Calculated properties

At the HSE06 on r2SCAN geometries level, an O atom (bonded to 3 In and 1 Zn; to 3 In without the defect; 3.54 Å from the defect) at interstitial H (charge -1; as a hydroxyl; nearest metals Ga at 2.4 Å, In at 2.6 Å, In at 2.7 Å, Ga at 2.7 Å and Ga at 2.9 Å) in low-density a-InGaZnO4 (ρ = 5.53 g/cm³) (remark: such values missed their lab check; a learned potential made the glass; metals trap two of the electrons, and in HSE06 such forms are almost never as stable as charge +1) shows a quadrupole coupling C_Q of ¹⁷O of 3.40 MHz.

According to r2SCAN with HSE06 band edges, Ba on the Ge site (Ba_Ge) in zinc blende GeSi (under the most favourable growth conditions for the dopant, Δμ_Ba = -1.87 eV and Δμ_Ge = 0 eV relative to the elemental phases) (remark: not converged with the cell's size; not checked against measurements) has a formation energy with Fermi level at valence band top (charge 0) of 5.28 eV, a formation energy with Fermi level at valence band top (charge -1) of 5.82 eV, a formation energy with Fermi level at valence band top (charge -2) of 6.67 eV and a formation energy with Fermi level in mid gap of 5.28 eV.

At the rev-vdW-DF2 level, an ordered monolayer of the thiol C6H6S (R-SH → RS* + H*, R = phenyl, H* on a surface anion) on clean monoclinic WO3(001) (surface density 1.84 molecules per nm², 1 in each cell) (remark: this kind of calculation missed its lab check; such changes were mostly too negative; protons moved, so the layer isn't quite the equation's product) shows a change in work function on coating (the step in the vacuum level, with no band bending) of -1.20 eV.

At the r2SCAN level, H-substituted ZnO (P63mc, O-site dopant fraction 6.25%, dopant concentration 2.6×10²¹ cm⁻³) (periodic impurity array (q = 0), undoped r2SCAN latt. params., site sym. 3m) (remark: not checked against measurements; another form is close in energy, and other methods may prefer it) shows a lattice strain along c if the cell were freed of 0.223 %, a lattice strain perpendicular to c if the cell were freed of 0.151 %, a linear lattice strain per dopant density of 0.66 Å³ and a computed change in the band gap from the dopants' lattice strain alone of -0.009 eV.

According to ωB97M-V/SMD//B3LYP-D4, the third transition state in the aqueous cleavage of the Si-Si bond of Si(OH)F2-SiH3 (a cluster model of silicon) by HF2⁻ (3 further explicit waters, etchant at 1 mol/L, associative path; at this point: Si-Si breaks) has a Si-Si Wiberg bond order (bond to the leaving group) of 0.12, an intrinsic atomic orbital charge on the central Si of 2.03 e and an intrinsic atomic orbital charge on the leaving Si of -0.27 e.

According to PBE0-D3(BJ), gaseous Pt(iPr-fmd)2 (iPr-fmd: N,N'-diisopropylformamidinato) has a dipole moment of 0.35 D, a HOMO energy of -4.92 eV, a computed HOMO-LUMO gap of 4.73 eV, a zero-point energy of 1140.4 kJ/mol, a standard entropy at 298 K of 685 J/(mol K) and a harmonic wavenumber of the strongest infrared band of 1649 cm-1.

According to ωB97M-V//ωB97X-D3(BJ), the gas-phase dissociation MoO2Cl(NMe2)⁺ → MoOCl(NMe2)⁺ + O (remark: not checked against measurements) has a dissociation energy at 0 K of 4.69 eV.

According to r2SCAN, polar orthorhombic (Pca21) Hf0.5Zr0.5O2 with Zn on 3.12% of the cation sites and compensating vacancies on 1.56% of the O sites ((111) film at 0% biaxial strain, one quasi-random Zr16Hf15ZnO63 cell) (remark: not checked against measurements) has a lattice constant a of 5.265 Å, a lattice constant b of 5.054 Å and a lattice constant c of 5.088 Å.

According to ωB97X-D3(BJ), gaseous SnCl4(SMe2)⁺ (doublet, in loosely held pieces, cation of: tetrachloro(dimethyl sulfide)tin) has a Hirshfeld charge on the Sn atom of 0.59 e, a least positive Hirshfeld charge on one Cl atom of -0.12 e, a most positive Hirshfeld charge on one Cl atom of -0.08 e, a Hirshfeld spin population on the Sn atom of 0.01, a lowest Hirshfeld spin population on one Cl atom of 0.00 and a highest Hirshfeld spin population on one Cl atom of 0.12.

At the scalar-relativistic LDA level, a neutral Ag atom interacting with a neutral Re atom in vacuum (CM-frame energies, classical scattering off the repulsive wall of the lowest electronic state found) (remark: not checked against measurements) shows a momentum-transfer cross section (at 100 eV) of 5.10 Å², a momentum-transfer cross section (at 300 eV) of 3.38 Å², a momentum-transfer cross section (at 1000 eV) of 2.00 Å² and a momentum-transfer cross section (at 3000 eV) of 1.14 Å².

At the HISS level, an O dangling bond (backed by one Hf) with added H near the interface of amorphous HfO2 on monolayer WSe2 (1.3 Å into the amorphous HfO2 from interface 1) (remark: one site in one model; a lower structure may be missing; not checked against measurements) shows a passivation reaction energy (negative if exothermic) exchanging atoms with H2 molecules (Fermi level at mid-gap of monolayer WSe2) of -2.38 eV.

At the r2SCAN-D4/SMD//B3LYP-D4 level, the aqueous cleavage of the Si-H bond of SiH2(GeH3)-H (a cluster model of SiGe) by OH⁻ (3 further explicit waters, etchant at 1 mol/L, associative path) (remark: this method missed its lab check) shows a Gibbs energy of the reactant complex relative to the separated reactants (25 °C) of 29.0 kJ/mol, a Gibbs energy of the first transition state relative to the separated reactants (Si-O forms, 25 °C) of 51.5 kJ/mol, a Gibbs energy of the first intermediate relative to the separated reactants (adduct, 25 °C) of 23.9 kJ/mol, a Gibbs energy of the second transition state relative to the separated reactants (Si-H breaks, 25 °C) of 63.5 kJ/mol, a Gibbs energy of the second intermediate relative to the separated reactants (with the bond broken and a new group on the center, 25 °C) of 44.9 kJ/mol and a Gibbs energy of the product complex relative to the separated reactants (25 °C) of -64.3 kJ/mol.

According to transition-state theory on ωB97M-V//r2SCAN+rVV10 with a CCSD(T) cluster correction, the reaction O-H* + SiMe3(OEt) → O-SiMe2(OEt)* + CH4 (first ligand exchange) on alpha-cristobalite SiO2 (101) surface, single silanol coverage 4.9 /nm² (lateral cell area of 1.63 nm²) (remark: r2SCAN+rVV10 missed its lab check on barriers) has a log10 of the rate constant of crossing the barrier in s⁻¹ (from the adsorbed state, 100 °C) of -16.0, a log10 of the rate constant of crossing the barrier in s⁻¹ (from the adsorbed state, 200 °C) of -10.2, a log10 of the rate constant of crossing the barrier in s⁻¹ (from the adsorbed state, 300 °C) of -6.3 and a log10 of the rate constant of crossing the barrier in s⁻¹ (from the adsorbed state, 400 °C) of -3.7.

According to PW6B95-D3(BJ)//ωB97X-D3(BJ), GaF3 + SiCl2 → Ga(SiCl2F)F2 (insertion, gas phase) has a reaction enthalpy at 298 K of -229.6 kJ/mol.

At the harmonic transition-state theory on optB88-vdW//rev-vdW-DF2 level, CH2C(O)O* dissociation into CH2* and CO2* on Mo(111) (remark: the same calculation in rev-vdW-DF2 missed its lab check on barriers) shows a log10 of the forward rate constant in s⁻¹ (200 °C) of 1.1, a log10 of the forward rate constant in s⁻¹ (300 °C) of 3.2, a log10 of the forward rate constant in s⁻¹ (400 °C) of 4.8 and a log10 of the backward rate constant in s⁻¹ (300 °C, per site at unit coverages) of 4.2.

At the LDA level, zinc-blende AlN co-doped with 8.33% Mg on the cation sublattice and 8.33% O on the anion sublattice (σ = 0, single SQS configuration, Al44Mg4N44O4) (remark: not checked against measurements) shows a lattice constant a of 4.359 Å.